First-principles data

PET-OMat-S (machine-learned potential) run on GaHg (space group P2_13, no. 198) finished: E_form = 0.09 eV/atom